Simulation summary

crystal & case & theory & remark & interatomic distance from S averaged over its first nearest neighbors (1NN) [Å] & off-centre displacement of sulfur [Å] & avg. NN bond length of the replaced host atom (undoped) [Å] \\
\hline
cubic BN (F-43m) with S/(S+N) = 3.12% (2.7×10²¹ cm⁻³) & periodic array of neutral dopants, at the undoped r2SCAN lattice, site symmetry -43m & r2SCAN & not checked against measurements & 1.778 & 0.00 & 1.563 \\